Simulation summary

Q: What does GGA-PBEsol give for TiSe2 (titanium selenide) (space group Fd-3m) (at the lattice parameters of TiS2) (remark: without LO-TO splitting)?
A: The highest zone-center phonon frequency is 341 cm-1.

Task: estimate the GGA-PBEsol result for sulvanite-type Cu3TaTe4.
Answer: lowest optical phonon at the zone centre (negative if imaginary) 62.45 cm⁻¹, mean lattice thermal conductivity at 300 K 4.770 W/(m K) and mean lattice thermal conductivity at 300 K with a single isotope of each element 4.834 W/(m K)